| formula | space group | method | energy of formation [eV per atom] |
|---|---|---|---|
| AuLaO3 | C2/m | HSE | -1.88 |